Computed values

Q: What does r2SCAN+U give for NaCoO2 in Pna21?
A: The computed band-gap energy is 1.63 eV.

Q: What does r2SCAN+U give for monoclinic Cr2GeO5 in C2/c, #15?
A: The largest altermagnetic band splitting is 0.26 eV, the avg. altermagnetic splitting ΔE_avg is 0.056 eV and the energy of the lowest non-altermagnetic order relative to the lowest altermagnetic order is 1.9 meV per magnetic atom.

Q: What does DFT (r2SCAN) give for Li2(BF4)F in I41/amd?
A: The computed band-gap energy is 8.64 eV.

Task: estimate the r2SCAN+U+rVV10 result for cubic K2CoCl6 in Fm-3m, #225.
Answer: volume 23.4 Å³/atom